[r²SCAN] half-Heusler PdMgSb in F-43m: shear modulus G = 34 GPa, Young's modulus of elasticity = 90 GPa